Simulation summary

Si(100)-(2×1), with one Cl on each dimer atom, surface Cl atom (bonded to Al of the adsorbate; 0.9 Å above the adsorbate-free surface's top heavy atom) beside reacted Al(NMe2)3 (turned into C6H18AlClN3 (with Cl from the slab, on Si)), coverage 0.85 per nm²; HSE06 ΔSCF on r²SCAN+rVV10 geometries (remark: its lab check passed, but had no case like this; other products may be lower); Cl 2p3/2 BE (vs. E_vac of the adsorbate-free surface, one-point calibration to experiment): 203.50 eV
bare monoclinic HfO2(001), Cl atom (bonded to 2 Hf of the surface; Cl-surface Hf 2.54 to 2.76 Å) of reacted Si2Cl6 (split into Cl4Si2 (on O) and 2 × Cl (on Hf)), coverage 0.95 per nm²; HSE06 ΔSCF on r²SCAN+rVV10 geometries (remark: its lab check passed, but had no case like this; the surface is metastable, as it has a lower form; other products may be lower); Cl 2p3/2 BE (vs. E_vac of the adsorbate-free surface, one-point calibration to experiment): 203.59 eV
bare (111) face of Cu2O, Cl atom (in Cl3Si; bonded to Si, and to Cu of the surface) of reacted SiCl4 (split into Cl3Si (on Cu and O) and Cl (on Cu)), coverage 0.81 per nm²; PBEsol ΔSCF on r²SCAN+rVV10 geometries (remark: its lab check passed, but had no case like this; another termination may be more stable; the surface is metastable, as it has a lower form; includes a rearrangement of the slab; other products may be lower; less sure, as electrons probably drifted into a level that the hole pulls down); Cl 2p3/2 BE (vs. E_vac of the adsorbate-free surface, one-point calibration to experiment): 205.81 eV
ZrO2(-111) (monoclinic, hydroxylated, bridging OH at 4.5 nm⁻²), Cl atom (bonded to Zr of the surface; accepting 2 H bonds from O) of reacted SOCl2 (split into OS (on O and Zr), HCl (with H from the slab, on Zr) and Cl (on Zr)), coverage 0.75 per nm²; PBEsol ΔSCF on r²SCAN+rVV10 geometries (remark: its lab check passed, but had no case like this; other products may be lower); Cl 2p3/2 BE (vs. E_vac of the adsorbate-free surface, one-point calibration to experiment): 202.29 eV
Al2SiO5/GaN(0001), added Cl atom (bonded to 1 Ga at 2.19 Å and 1 Al at 2.58 Å with an angle of 138°; 0.9 Å into the amorphous Al2SiO5 from the interface at the Ga face (0001) of GaN) at a Ga dangling bond (backed by three N) with added Cl (charge 0; 0.1 Å into the GaN from the interface at the Ga face (0001) of GaN) in a stack; r²SCAN ΔSCF on HSE06 geometries (remark: atoms' shifts narrowly missed their lab check; one small model of the interface; includes a wider rearrangement of the stack); Cl 2p3/2 BE referenced to the GaN VBM (calibrated to a single experimental peak): 197.15 eV
W(110)-(2×1) with 0.5 ML of O in threefold hollow sites, Cl atom (in Cl3Hf; bonded to Hf, and to 2 W of the surface) of the adsorbed product of the step HfCl4 → HfCl3* + Cl*, coverage 0.88 per nm²; RPBE ΔSCF on r²SCAN+rVV10 geometries (remark: its lab check passed, but had no case like this; the product may have lower forms); Cl 2p3/2 core-level binding energy relative to E_F (calibrated against one experimental peak): 198.98 eV
clean CoSi2(111) surface with Si–Co–Si trilayer termination, Cl atom (in Cl2OW; bonded to W) of reacted WOCl4 (split into Cl2OW (on Co and Si), Cl (on Si) and Cl (on Co and Si)), coverage 0.91 per nm²; RPBE ΔSCF on r²SCAN+rVV10 geometries (remark: its lab check passed, but had no case like this; other products may be lower); Cl 2p3/2 core-level binding energy relative to E_F (calibrated against one experimental peak): 197.98 eV
hydroxylated MgO(111) substrate with 13.1 × 10¹⁴ bridging OH groups/cm², Cl atom (no bond to the surface; accepting 3 H bonds from O; one of 2 alike) of reacted SiH2Cl2 (split into SiH2 (on O) and 2 × Cl (with no bond to the surface)), coverage 1.09 per nm²; HSE06 ΔSCF on r²SCAN+rVV10 geometries (remark: its lab check passed, but had no case like this; other products may be lower); Cl 2p3/2 BE (vs. E_vac of the adsorbate-free surface, one-point calibration to experiment): 200.03 eV
bare Cu(110) slab, Cl atom (in Cl4Mo; bonded to Mo, and to Cu of the surface; one of 2 alike) of the adsorbed product of the step MoCl5 → MoCl4* + Cl*, coverage 0.93 per nm²; PBEsol ΔSCF on r²SCAN+rVV10 geometries (remark: its lab check passed, but had no case like this; the product may have lower forms); Cl 2p3/2 core-level binding energy relative to E_F (calibrated against one experimental peak): 198.57 eV
bare Co(0001) slab, Cl atom (bonded to 3 Co of the surface; one of 2 alike) of reacted AlMeCl2 (split into CH3Al (on Co) and 2 × Cl (on Co)), coverage 1.19 per nm²; PBEsol ΔSCF on r²SCAN+rVV10 geometries (remark: its lab check passed, but had no case like this; other products may be lower); Cl 2p3/2 core-level binding energy relative to E_F (calibrated against one experimental peak): 198.77 eV
bare Si0.5Ge0.5(100), with buckled dimers (p(2×2)), Cl atom (in Cl5Si2; bonded to Si; Cl-Si 2.07 Å; one of 4 alike) of reacted Si2Cl6 (split into Cl5Si2 (on Ge) and Cl (on Si)), coverage 0.82 per nm²; HSE06 ΔSCF on r²SCAN+rVV10 geometries (remark: its lab check passed, but had no case like this; one random arrangement of the alloy; other products may be lower); Cl 2p3/2 BE (vs. E_vac of the adsorbate-free surface, one-point calibration to experiment): 204.70 eV
bare a-Al2O3, Cl atom (bonded to Al of the surface) of reacted ZrCl4 (split into Cl3Zr (on Al and O) and Cl (on Al)), coverage 0.90 per nm²; r²SCAN ΔSCF on r²SCAN+rVV10 geometries (remark: its lab check passed, but had no case like this; one small patch, and a learned potential made the glass; other products may be lower); Cl 2p3/2 BE (vs. E_vac of the adsorbate-free surface, one-point calibration to experiment): 204.24 eV
α-cristobalite-type SiO2(101) with a surface OCH3 concentration of 4.9 × 10¹⁸ m⁻², Cl atom (in CH3AlCl; bonded to Al) of reacted AlMe2Cl (split into CH3AlCl (on O) and C2H6 (with CH3 from the slab, with no bond to the surface)), coverage 0.61 per nm²; r²SCAN ΔSCF on r²SCAN+rVV10 geometries (remark: its lab check passed, but had no case like this; other products may be lower); Cl 2p3/2 BE (vs. E_vac of the adsorbate-free surface, one-point calibration to experiment): 203.31 eV
distorted form of the adsorbate-free c-TaN(100) surface, Cl atom (bonded to Si) of intact adsorbed SiCl4, coverage 0.65 per nm²; PBEsol ΔSCF on r²SCAN+rVV10 geometries (remark: its lab check passed, but had no case like this; the thin slab distorts; the surface is metastable, as it has a lower form; partly dissociated, with a bond stretched by over 18%; the slab is probably too thin, so it may be 0.4 eV off; at best metastable, as a reacted form is lower); Cl 2p3/2 core-level binding energy relative to E_F (calibrated against one experimental peak): 199.66 eV
Y2O3(111) (bixbyite, fluorinated, bridging F at 3.1 nm⁻²), Cl atom (in ClMoO2; bonded to Mo) of reacted MoO2Cl2 (split into ClMoO2 (on O and Y) and Cl (on Y)), coverage 0.52 per nm²; HSE06 ΔSCF on r²SCAN+rVV10 geometries (remark: its lab check passed, but had no case like this; other products may be lower); Cl 2p3/2 BE (vs. E_vac of the adsorbate-free surface, one-point calibration to experiment): 204.96 eV
Ge(100)-(2×1) slab with one OH at the same end of every dimer in a row and one H at the opposite end, Cl atom (bonded to Ge of the surface; accepting an H bond from O) of reacted ZrCl4 (split into Cl3HOZr (with OH from the slab, on O) and Cl (on Ge)), coverage 0.78 per nm²; PBEsol ΔSCF on r²SCAN+rVV10 geometries (remark: its lab check passed, but had no case like this; other products may be lower); Cl 2p3/2 BE (vs. E_vac of the adsorbate-free surface, one-point calibration to experiment): 203.40 eV
pristine (110) facet of rutile-type TiO2, Cl atom (in ClMoO2; bonded to Mo) of reacted MoO2Cl2 (split into ClMoO2 (on O and Ti) and Cl (on Ti)), coverage 0.87 per nm²; HSE06 ΔSCF on r²SCAN+rVV10 geometries (remark: its lab check passed, but had no case like this; other products may be lower); Cl 2p3/2 BE (vs. E_vac of the adsorbate-free surface, one-point calibration to experiment): 205.58 eV
bare (111) slab of bixbyite-phase In2O3, Cl atom (in Cl3Ti; bonded to Ti, and to In of the surface) of reacted TiCl4 (split into Cl3Ti (on In and O) and Cl (on In)), coverage 0.56 per nm²; HSE06 ΔSCF on r²SCAN+rVV10 geometries (remark: its lab check passed, but had no case like this; other products may be lower); Cl 2p3/2 BE (vs. E_vac of the adsorbate-free surface, one-point calibration to experiment): 203.86 eV
bare, unpassivated (001) surface of the C54 polymorph of TiSi2, Cl atom (bonded to Ti of the surface) of reacted WCl5 (split into Cl4W (on Si and Ti) and Cl (on Ti)), coverage 0.64 per nm²; RPBE ΔSCF on r²SCAN+rVV10 geometries (remark: its lab check passed, but had no case like this; the thin slab distorts; the surface is metastable, as it has a lower form; other products may be lower); Cl 2p3/2 core-level binding energy relative to E_F (calibrated against one experimental peak): 198.09 eV
bare (010) β-Ga2O3, Cl atom (bonded to Hf; Cl-Hf 2.31 Å) of intact adsorbed HfCl4, coverage 0.73 per nm²; PBEsol ΔSCF on r²SCAN+rVV10 geometries (remark: its lab check passed, but had no case like this; the surface is metastable, as it has a lower form; at best metastable, as a reacted form is lower; a bond of the surface opens); Cl 2p3/2 BE (vs. E_vac of the adsorbate-free surface, one-point calibration to experiment): 204.57 eV
bare zinc-blende ZnS(110), Cl atom (in Cl3Si; bonded to Si; one of 2 alike) of reacted SiCl4 (split into Cl3Si (on S and Zn) and Cl (on Zn)), coverage 0.82 per nm²; HSE06 ΔSCF on r²SCAN+rVV10 geometries (remark: its lab check passed, but had no case like this; other products may be lower); Cl 2p3/2 BE (vs. E_vac of the adsorbate-free surface, one-point calibration to experiment): 205.08 eV
La2O3(0001) (hexagonal phase, clean surface), Cl atom (bonded to 2 La of the surface; accepting an H bond from O) of reacted HCl (split into Cl (on La) and H (on O)), coverage 0.83 per nm²; PBEsol ΔSCF on r²SCAN+rVV10 geometries (remark: its lab check passed, but had no case like this; other products may be lower; a little less sure, as it converged slowly); Cl 2p3/2 BE (vs. E_vac of the adsorbate-free surface, one-point calibration to experiment): 202.57 eV
Ir(111)-(2×2) with 0.25 ML of O in fcc sites, Cl atom (bonded to Ge; 4.0 Å above the adsorbate-free surface's top heavy atom) of intact adsorbed GeCl4, coverage 0.98 per nm²; RPBE ΔSCF on r²SCAN+rVV10 geometries (remark: its lab check passed, but had no case like this; at best metastable, as a reacted form is lower); Cl 2p3/2 core-level binding energy relative to E_F (calibrated against one experimental peak): 198.08 eV
clean 4H-SiC (11-20), Cl atom (in C2H6ClSi; bonded to Si, and to Si of the surface) of reacted SiMe3Cl (split into C2H6ClSi (on C and Si) and CH3 (on Si)), coverage 0.93 per nm²; HSE06 ΔSCF on r²SCAN+rVV10 geometries (remark: its lab check passed, but had no case like this; other products may be lower); Cl 2p3/2 BE (vs. E_vac of the adsorbate-free surface, one-point calibration to experiment): 205.83 eV